Computed values

Sn2CdAu [P-3m1] by PBE -> mean atomic volume 26.1 Å³ per atom
Si5Ge3 [P-43m], -1.5% uniaxial strain along [110] by GFN1-xTB (tight binding) -> energy relative to the unstrained structure 1.836 meV per atom, uniaxial normal stress (compression negative) -1.719 GPa
Bi4Te3Se3, 2D form, +1.5% biaxial strain in its plane by r2SCAN+D3(BJ) -> ionization potential 5.96 eV
Cu3Co [I4/mmm] by PET-OMat-S (machine-learned potential) -> polycrystalline shear modulus in the Voigt-Reuss-Hill approximation 55.19 GPa, modulus of elasticity (Hill average) 147.5 GPa, elastic stiffness constant C11 193.7 GPa, elastic stiffness constant C12 128.4 GPa, elastic stiffness constant C13 133.0 GPa, elastic stiffness constant C33 179.2 GPa
Nb4Te3SSe4, sheet, +0.8% uniaxial strain along a shortest lattice vector by MACE-MPA-0 (machine-learned potential) -> energy relative to the unstrained structure 0.484 meV per atom, σ_2D (uniaxial, tensile positive) 0.530 N/m
Pd4GeSi3 [Pm] by PET-OMat-S (machine-learned potential) -> polycrystalline shear modulus in the Voigt-Reuss-Hill approximation 48.52 GPa, modulus of elasticity (Hill average) 130.1 GPa, polycrystalline Poisson's ratio ν (Hill average) 0.341, v_L (polycrystal) 5.075 km s⁻¹, speed of sound (shear waves, polycrystal) 2.491 km s⁻¹, Debye temperature from elastic constants 334.3 K
NiCoO4, 2D form, +2% uniaxial strain along a shortest lattice vector by r²SCAN -> E_vac − E_CBM 7.97 eV
NiPdPt2Si4 [Pm] by PET-OMat-S (machine-learned potential) -> bulk elastic modulus 162 GPa
In3AsSb2 [P3m1] by MACE-MPA-0 (machine-learned potential) -> mean atomic volume 34.0 Å³ per atom
B1 GaN by PBE -> mean high-frequency relative permittivity 8.482; vs lab value: GaN (wurtzite, P63mc): electronic permittivity = 5.2 (averaged over three Cartesian directions)
β-cristobalite SiO2 [I-42d], -0.5% biaxial strain in the (001) plane by PW91 -> energy relative to the unstrained structure 0.165 meV per atom, mean biaxial stress (tension positive) -0.175 GPa
MgO2 [R-3m] by PBE -> energy per atom referenced to the Pa-3 structure 67.27 meV per atom
beta-AlLi [Fd-3m] by r²SCAN -> lowest zone-center optical phonon frequency (negative if imaginary) 274.1 cm-1
Ni2GeSi [Pmm2], -1% uniaxial strain along [100] by PBEsol -> electronic DOS in a window of about ±0.2 eV centered on the Fermi energy 0.319 states/eV per atom, avg. Fermi velocity v_F 5.741 10⁵ m/s
Al3Hf3C5 [P63/mmc], +1% biaxial strain in the (0001) plane, other dimensions held by PBEsol -> average nearest-neighbor distance ⟨d_NN⟩ 2.135 angstrom, shortest bond length from C to its first coordination sphere 1.929 angstrom, distance from C to its farthest first-shell neighbor 2.351 angstrom
Sr5Hg4Al [P4/mmm] by PBE -> electronic DOS in a window of about ±0.2 eV centered on the Fermi energy 0.623 states/eV per atom